DFT results

Within r²SCAN, tetragonal Cs₂SrCl₄ (I4/mmm) is found to have a clamped-ion permittivity ε∞ computed with the r2SCAN functional of 2.39.
LiLaTiO4 (Ama2) was studied in r²SCAN, where its clamped-ion permittivity ε∞ computed with the r2SCAN functional equals 3.92.
Ba3BiO3Br3 (R3m) was studied in r²SCAN, where its clamped-ion permittivity ε∞ computed with the r2SCAN functional equals 3.42.
trigonal BaZnS₂ (P3₁21) was studied in r²SCAN, where its clamped-ion permittivity ε∞ computed with the r2SCAN functional equals 4.79.